1. orthorhombic SrMg2Pd (#63): r2SCAN meta-GGA (remark: without LO-TO splitting) ω_max(Γ) 248 cm-1
2. LaNiO2 (P4/mmm): r2SCAN+U (remark: without LO-TO splitting) ω_max(Γ) 551 cm-1
3. monoclinic Ca2MgTeO6 (#12): r2SCAN meta-GGA (remark: without LO-TO splitting) ω_max(Γ) 765 cm-1
4. orthorhombic BaSm2Se4 (#62): r2SCAN+rVV10 (remark: without LO-TO splitting) ω_max(Γ) 209 cm-1